With r2SCAN, we obtain for Mg2Zn2Se3Te (Cm) (remark: doubtful) a hole mass (harmonic mean over directions) of 0.467 m_e.

Calculations on HfSSe (P3m1) (pressurized to 4 GPa) with r2SCAN+D3(BJ) yield a volume of 21.7 Å³/atom.

With HSE06, we obtain for Nb2VCN2 (Amm2) a density of states within about 0.4 eV of the Fermi level of 0.365 states/eV per atom.

With PBEsol, we obtain for MnAlH6 (R-3) a volume of 7.0 Å³/atom.

Calculations on Ba2CdCaSe4 (P2/m) with r2SCAN yield a hole mass (harmonic mean over directions) of 0.485 m_e.

Calculations on Ca2SrZr2O7 (I4/mmm) with AM05 yield a hole mass (harmonic mean over directions) of 1.359 m_e.

With optB88-vdW, we obtain for Li5Pd (P-62m) (at the lattice parameters of Mg5Pd) a lowest optical phonon at the zone centre (negative if imaginary) of 90.92 cm⁻¹.

With PET-OMat-S (machine-learned potential), we obtain for NaLiZnSe2 (P3m1) a volume of 21.6 Å³/atom.

Calculations on SrLaAg2Ga2 (P-3m1) (uniaxially strained by -1.2% along [11-20]) with PET-OMAD-S (machine-learned potential) (remark: doubtful: it relaxed to a cell whose proportions differ from the given one's by over 8%) yield a lowest optical phonon at the zone centre (negative if imaginary) of 70.60 cm⁻¹.

With r2SCAN, we obtain for PdSn (P6_3/mmc) a resistivity at 300 K of 12.4 μΩ cm.

Calculations on FeGaGe (F-43m) with LDA yield a lowest optical phonon at the zone centre (negative if imaginary) of 197.3 cm⁻¹.

With optB88-vdW, we obtain for Sn4P5N3 (R3) (remark: doubtful: it includes the strain energy of another functional's geometry) a formation energy of 0.12 eV/atom.